atomic H adsorbed on Ir(211) precovered with 1.6 (MeCp) per nm², lateral cell area: 1.82 nm²; rev-vdW-DF2; net QTAIM charge on the adsorbate -0.18 e; adsorption-induced work function change 0.01 eV; highest harmonic vibrational frequency of the adsorbate 1379 cm^-1
Mo(acac)2 adsorbed on Mo(111), acac: acetylacetonate; rev-vdW-DF2; net QTAIM charge on the adsorbate -2.19 e; work function change upon adsorption at one adsorbate per 1.55 nm² -0.31 eV; highest harmonic vibrational frequency of the adsorbate 3005 cm^-1